When the ligand transfer F* + Sn(CH3)4 → CH3* + SnF(CH3)3, which hands CH3 to a top Si atom (originally bonded to 3 O and 1 F) on α-cristobalite SiO2(101) with an F coverage of 4.9 nm⁻² (1.63 nm² slab cell) is calculated with r²SCAN+rVV10, the r(C–Si) for the newly formed bond, product is 1.83 angstrom.